{"compound": "La5SnSe4", "space_group": "I4/m", "system": "face: (0 0 1), rich: La", "method": "r2SCAN+rVV10", "γ_(001) (most stable termination, La-rich limit) [J/m²]": 0.71, "work function Φ of the lowest-energy (001) surface termination at the La-rich limit [eV]": 2.72}